Task: estimate the LDA result for Cu<sub>2</sub>AlSi (Fm-3m, No. 225) (remark: doubtful).
Answer: density of states within about 0.2 eV of the Fermi level 0.491 states/eV per atom and mean Fermi velocity 8.898 10⁵ m/s

Q: What does PET-OMat-S (machine-learned potential) give for Sr<sub>3</sub>CaRh<sub>6</sub>Zn<sub>2</sub> (R3m, No. 160)?
A: The shear modulus (Hill average) is 34.87 GPa, the Young's modulus (Hill average) is 92.57 GPa, the highest zone-centre vibration of the computed cell is 211.7 cm⁻¹, the energy of mixing from Sr2Rh3Zn and Ca2Rh3Zn in the R-3m structure is 4.123 meV/atom, the Poisson's ratio (Hill average) is 0.327 and the longitudinal speed of sound in a polycrystal is 4.247 km/s.

Q: What does PET-OMAD-S (machine-learned potential) give for CuZn2Al (Pmm2)?
A: The lowest optical phonon at the zone centre (negative if imaginary) is 100.8 cm⁻¹.

Task: estimate the HSE06 result for TiIrRhAl (I-4m2, No. 119).
Answer: lowest optical phonon at the zone centre (negative if imaginary) 143.7 cm⁻¹